Calculated properties

Rb2BeO2 [C2/m] / HSE06 / calculated direct band gap 3.72 eV / calculated band gap including spin-orbit coupling 3.63 eV
CaCoO3 [P-1] / HSE06 / calculated direct band gap 2.86 eV
Li6NiBr8 [Fm-3m] / HSE06 / calculated direct band gap 3.80 eV
KLaAg2Sb2 [P-3m1] / HSE06 / calculated direct band gap 1.29 eV / calculated band gap including spin-orbit coupling 0.00 eV
KMgMnCl5 [C2/c] / HSE06 / calculated direct band gap 5.73 eV
Rb4SnSiSe6 [P1] / HSE06 / calculated direct band gap 2.79 eV / calculated band gap including spin-orbit coupling 2.77 eV / calculated smallest direct gap including spin–orbit coupling (SOC) 2.78 eV
Rb2LiIrF6 [Fm-3m] / HSE06 / calculated direct band gap 4.52 eV / calculated band gap including spin-orbit coupling 4.24 eV / calculated smallest direct gap including spin–orbit coupling (SOC) 4.24 eV
RbGa(NH2)4 [P4/n] / HSE06 / calculated direct band gap 4.97 eV / calculated band gap including spin-orbit coupling 4.97 eV
C12H12O6P2Pb [C2/c] / HSE06 / calculated direct band gap 5.37 eV / calculated band gap including spin-orbit coupling 5.34 eV / calculated smallest direct gap including spin–orbit coupling (SOC) 5.36 eV
HgZnSeS [R3m] / HSE06 / calculated direct band gap 1.23 eV / calculated band gap including spin-orbit coupling 1.18 eV / calculated smallest direct gap including spin–orbit coupling (SOC) 1.18 eV
GdHI2 [P63/mmc] / HSE06 / calculated direct band gap 3.84 eV / calculated band gap including spin-orbit coupling 3.41 eV
Bi2SiO5 [C2/c] / HSE06 / calculated direct band gap 4.27 eV / calculated band gap including spin-orbit coupling 3.73 eV / calculated smallest direct gap including spin–orbit coupling (SOC) 3.77 eV